Simulation summary

Crystal, experimental value, Functional, Heat of formation [eV per atom]
beta-indium monoselenide, InSe (phase not stated): formation enthalpy -120 kJ/mol, HSE06+D3, -0.59